DFT results

CuInP2S6-type monolayer of AgBiP2Se6 in its polar form, the polar form is taken with its dipole pointing up, doped by two symmetric gates, carriers at 300 K, atoms held fixed, steps are vacuum above minus below, each extrapolated to the plane midway between the outermost atoms by PBEsol (remark: not checked against measurements) -> electrostatic potential step with 10×10¹³ holes per cm² 137.9 mV, electrostatic potential step with 3×10¹³ holes per cm² 176.8 mV, electrostatic potential step with 1×10¹³ holes per cm² 187.5 mV, electrostatic potential step with no carriers 192.7 mV, electrostatic potential step with 1×10¹³ electrons per cm² 184.4 mV, electrostatic potential step with 3×10¹³ electrons per cm² 179.7 mV